* the reaction Mo(acac)3* → Mo(acac)2* + acac* on Mo(110) precovered with 9.1 O per nm², 1.75 nm² cell, acac: acetylacetonate: rev-vdW-DF2 (remark: a lower path may have been missed) breaking Mo-O bond distance at the TS 2.89 angstrom, magnitude of the imaginary frequency at the transition state in the rigid-slab approximation 51 cm⁻¹, net QTAIM charge on the adsorbate in the transition state -1.33 e, ZPE correction to Ea,fwd -0.04 eV